Crystal, Space group, Functional, Transverse wave speed cT in a polycrystalline solid [km s⁻¹], Debye temperature from elastic wave velocities [K]
Na3KCl4, No. 221, DFT (PBE), 2.497, 279.6